CaPdPt2Si2 in P-3m1 by r2SCAN -> real relative permittivity (n² − k²) at 633 nm -6.1, optical dielectric constant (imaginary part, 633 nm) 11